Calculated properties

When the (100) facet of monoclinic Au8In (C2/m) (thickness t = 4.3 Å) is calculated with DFT (r2SCAN) (remark: doubtful), the density of states within about 0.2 eV of the Fermi level is 0.278 states/eV per atom.
When monoclinic Ge3Si (P2_1/m) is calculated with HSEsol, the computed smallest direct gap is 0.744 eV.
We ran vdW-DF2 on the (100) facet of monoclinic Ti2RhSi2 (C2/m) (thickness t = 8.6 Å) and found that its surface energy is 1.6 J/m².
When neutral interstitial C in orthorhombic Zr3AlC (Cmcm) (periodic cell with 30 atoms) is calculated with DFT (r2SCAN), the density of states within about 0.4 eV of the Fermi level is 0.578 states/eV per atom.
When a sheet of triclinic GaSe2 (P-1) (4 layers thick) is calculated with r2SCAN+D3(BJ), the computed band gap is 0.8 eV.
When the (110) facet of tetragonal HfPd5In4 (P4/mmm) (thickness t = 4.7 Å) is calculated with DFT-PBEsol, the surface energy is 1.1 J/m².
We ran DFT (r2SCAN) on Ni2AlGe3 (C2221) and found that its volume is 14 Å³ per atom.
When the (101) facet of tetragonal Fe2PtAl3 (P4/mmm) (thickness t = 11.0 Å) is calculated with DFT (LDA), the net moment is 0.2 μB per atom.
We ran B1WC on Zn substituting for Hg in tetragonal MgCdHg2Te4 (I-42m) (1 of 8 replaced) and found that its computed widest gap near the Fermi level is 1.135 eV and its computed gap between filled and empty levels is 1.135 eV.
When a neutral Ti vacancy in tetragonal ScTiAl6 (P4/mmm) (periodic cell with 64 atoms) is calculated with v2-sregTM, the density of states within about 0.4 eV of the Fermi level is 0.384 states/eV per atom.
When Cr substituting for Ru in orthorhombic RuAl6 (Cmcm) (1 of 4 replaced) is calculated with DFT (r2SCAN) (remark: doubtful), the substitution energy is 1.9 eV.
We ran MACE-MPA-0 (machine-learned potential) on the (010) surface of CsRbHOCl (Cm) (8.6 Å film) (remark: doubtful) and found that its surface energy is 0.2 J/m².
When tetragonal CoPt8 (I4/mmm) is calculated with DFT-PBEsol, the density of states within about 0.2 eV of the Fermi level is 1.370 states/eV per atom, the spin polarisation near the Fermi level is -33.58 %, the shear modulus (Hill average) is 94.26 GPa, the Young's modulus (Hill average) is 254.2 GPa, the elastic constant C11 is 415.3 GPa and the elastic constant C12 is 186.8 GPa.
When Ga substituting for Sn in Cs2SnCl2At2 (I4/mmm) (1 in 5) is calculated with r2SCAN+D3(BJ), the computed widest gap near the Fermi level is 1.296 eV and the computed gap between filled and empty levels is 0.000 eV.
We ran MACE-MPA-0 (machine-learned potential) on the (10-11) facet of rhombohedral Au6Cu7 (R-3m) (thickness t = 8.4 Å) and found that its surface energy is 1.0 J/m².
When triclinic Pb5TeSe4 (P-1) is calculated with DFT (r2SCAN), the volume is 30 Å³ per atom.
We ran LAK on a neutral H interstitial in AgCo2GaF8 (Cmmm) (24-atom cell, from the pure elements) (remark: not the ground state; doubtful: it includes the strain energy of another functional's geometry) and found that its defect formation energy is -1.0 eV.
We ran DFT-PBEsol on the (11-20) facet of rhombohedral Cd2HgO3 (R-3m) (thickness t = 3.4 Å) and found that its computed smallest direct gap is 1.230 eV.
When trigonal InAlPSb (P3m1) is calculated with hybrid DFT (HSE06), the elastic constant C33 is 131.8 GPa, the elastic constant C44 is 26.33 GPa, the Poisson's ratio (Hill average) is 0.272 and the Vickers hardness (empirical estimate) is 4.796 GPa.
We ran r2SCAN+rVV10 on Ga substituting for B (site 3 of 4) in FeCo2NiB4 (Pm) (1 in 16) and found that its density of states within about 0.4 eV of the Fermi level is 0.372 states/eV per atom.
When a (11-20) film of MgHgI2 (slab thickness of about 8 Å, indexed in the ordered cell, I atoms nearest the surface replaced with Br) is calculated with rMS-RPBEl, the computed smallest direct gap is 2.443 eV.
We ran optPBE-vdW on monoclinic ZnCdHg2Te4 (Cm) (remark: doubtful: it includes the strain energy of another functional's geometry) and found that its energy of mixing from CdHgTe2 and ZnHgTe2 in the P3m1 structure is -0.872 meV/atom.
We ran hybrid DFT (HSE06) on the (110) facet of cubic Fr2NaFeCl6 (Fm-3m) (thickness t = 7.3 Å) and found that its computed band gap is 3.3 eV.
When monoclinic Pb2GeTe3 (C2/m) is calculated with DFT (r2SCAN), the volume is 32 Å³ per atom.